DFT results

BeBr4KRb in P21/m | r²SCAN+rVV10 | distance between the nearest beryllium and bromine atoms: 2.18 Å | distance between the nearest potassium and bromine atoms: 3.22 Å | distance between the nearest rubidium and bromine atoms: 3.46 Å
BiNi2S in Pmma | r²SCAN+rVV10 | distance between the nearest nickel and sulfur atoms: 2.17 Å | distance between the nearest nickel and bismuth atoms: 2.55 Å
Na3Pa4RbS12 in Im-3 | r²SCAN+rVV10 | distance between the nearest protactinium and sulfur atoms: 2.63 Å | distance between the nearest sodium and sulfur atoms: 2.83 Å | distance between the nearest rubidium and sulfur atoms: 3.58 Å
LuP5O14 in C2/c | DFT (r2SCAN) | distance between the nearest phosphorus and oxygen atoms: 1.46 Å | distance between the nearest lutetium and oxygen atoms: 2.23 Å
O8P2SrZr in C2/m | DFT (r2SCAN) | distance between the nearest phosphorus and oxygen atoms: 1.50 Å | distance between the nearest zirconium and oxygen atoms: 2.03 Å | distance between the nearest strontium and oxygen atoms: 2.59 Å
La3YSe6 in Pnnm | r²SCAN+rVV10 | distance between the nearest yttrium and selenium atoms: 2.72 Å | distance between the nearest lanthanum and selenium atoms: 2.94 Å
ZrNi6Al in P4/mmm | DFT (r2SCAN) | distance between the nearest nickel and aluminum atoms: 2.47 Å | shortest Ni–Ni distance: 2.47 Å | distance between the nearest zirconium and nickel atoms: 2.59 Å
CaAg3 in Pmmn | DFT (r2SCAN) | shortest Ag–Ag distance: 2.88 Å | distance between the nearest calcium and silver atoms: 3.09 Å
LaRu2AsP in I4mm | DFT (r2SCAN) | distance between the nearest ruthenium and phosphorus atoms: 2.31 Å | distance between the nearest ruthenium and arsenic atoms: 2.43 Å | distance between the nearest lanthanum and arsenic atoms: 3.27 Å
CsNaCeBr6 in P-31c | r²SCAN+rVV10 | distance between the nearest cerium and bromine atoms: 2.79 Å | distance between the nearest sodium and bromine atoms: 2.92 Å | distance between the nearest cesium and bromine atoms: 3.56 Å
K2O4TlV in Pmmn | DFT (r2SCAN) | distance between the nearest vanadium and oxygen atoms: 1.70 Å | distance between the nearest thallium and oxygen atoms: 2.41 Å | distance between the nearest potassium and oxygen atoms: 2.70 Å
IPZn2 in I-42d | r²SCAN+rVV10 | distance between the nearest zinc and phosphorus atoms: 2.28 Å | distance between the nearest zinc and iodine atoms: 2.87 Å
AlNiPt2 in Fm-3m | DFT (r2SCAN) | distance between the nearest platinum and aluminum atoms: 2.60 Å | distance between the nearest platinum and nickel atoms: 2.60 Å
Ce4N2Te3 in Pnma | r²SCAN+rVV10 | distance between the nearest cerium and nitrogen atoms: 2.29 Å | distance between the nearest cerium and tellurium atoms: 3.12 Å
InIr3Ti2 in P4/mmm | DFT (r2SCAN) | distance between the nearest titanium and iridium atoms: 2.63 Å | distance between the nearest iridium and indium atoms: 2.90 Å
La6RuSe5 in C2/m | r²SCAN+rVV10 | distance between the nearest lanthanum and ruthenium atoms: 2.87 Å | distance between the nearest lanthanum and selenium atoms: 3.05 Å
CrNPtV2 in P4/mmm | DFT (r2SCAN) | distance between the nearest vanadium and nitrogen atoms: 1.96 Å | distance between the nearest chromium and nitrogen atoms: 1.98 Å | distance between the nearest chromium and platinum atoms: 2.78 Å
In5Mg4Ti in P4/mmm | DFT (r2SCAN) | distance between the nearest titanium and indium atoms: 3.03 Å | shortest In–In distance: 3.15 Å | shortest Mg–Mg distance: 3.15 Å
BaCuF8Pd2 in P-1 | DFT (r2SCAN) | distance between the nearest copper and fluorine atoms: 1.89 Å | distance between the nearest palladium and fluorine atoms: 1.96 Å | distance between the nearest barium and fluorine atoms: 2.61 Å
Br12CaGe5 in C2/m | r²SCAN+rVV10 | distance between the nearest germanium and bromine atoms: 2.81 Å | distance between the nearest calcium and bromine atoms: 2.87 Å
K3LuF6 in C2/m | DFT (r2SCAN) | distance between the nearest lutetium and fluorine atoms: 2.13 Å | distance between the nearest potassium and fluorine atoms: 2.57 Å
C12H16O4 in P-1 | r²SCAN+rVV10 | distance between the nearest carbon and hydrogen atoms: 1.09 Å | distance between the nearest carbon and oxygen atoms: 1.22 Å
H2O10S2U in P21/c | DFT (r2SCAN) | distance between the nearest hydrogen and oxygen atoms: 0.99 Å | distance between the nearest sulfur and oxygen atoms: 1.45 Å | distance between the nearest uranium and oxygen atoms: 1.75 Å
Hf2NPt in Cmcm | DFT (r2SCAN) | distance between the nearest hafnium and nitrogen atoms: 2.22 Å | distance between the nearest hafnium and platinum atoms: 2.72 Å